Computed values

crystal	symmetry	theory	maximum local magnetic moment [μ_B]	saturation magnetic polarisation J_s [T]	abs(P(E_F)) [%]	energetic preference for ferromagnetism over the lowest-lying alternative ordering [meV per magnetic atom]
Sn4CoLa2	Amm2, #38	r²SCAN	1.32	0.00	0.00	-23